{"formula": "rosiaite-type NiSb2O6", "sg": "P-31m", "xc": "PET-OMat-S (machine-learned potential)", "remark": "without LO-TO splitting", "highest zone-center phonon [cm-1]": 627}
{"formula": "Ir3CuAl3", "sg": "R3m", "case": "biaxially strained by -1.2% in the (10-10) plane", "xc": "MACE-MPA-0 (machine-learned potential)", "volume [Å³/atom]": 14.1}
{"formula": "Al4N3P", "sg": "Cm", "xc": "DFT (LDA)", "volume [Å³/atom]": 12.4}
{"formula": "ordered GeS0.8Se0.2", "sg": "I4/m", "xc": "DFT-PBEsol", "bulk modulus [GPa]": 70}